Simulation summary

Calculations on a Cl atom (bonded to 3 Mo of the surface; one of 4 alike) of reacted WCl6 (split into Cl2W (on Mo) and 4 × Cl (on Mo)) on bare Mo(110) (coverage 0.89 per nm²) with r2SCAN+rVV10 (remark: other products may be lower) yield a distance from Cl to the nearest surface Mo atom of 2.49 Å, a longest Cl–Mo bond length to the surface of 2.60 Å and a z − z(top heavy atom of the adsorbate-free surface) of 1.9 Å.